reduced-density amorphous InGaZnO4 (ρ = 5.53 g cm⁻³), Zn atom (bonded to 3 O and 1 H; to 4 O without the defect; 1.78 Å from the defect) at an O vacancy holding one H (charge -1; as H on metal; the missing O was bonded to 2 In, 1 Ga and 1 Zn; nearest metals Zn at 1.9 Å, Ga at 2.0 Å, In at 2.6 Å, In at 2.8 Å and Ga at 3.2 Å); HSE06 on r2SCAN geometries (remark: such values missed their lab check; a learned potential made the glass; metals trap two of the electrons, and in HSE06 such forms are almost never as stable as charge +1); ⁶⁷Zn quadrupole coupling constant (C_Q): -24.9 MHz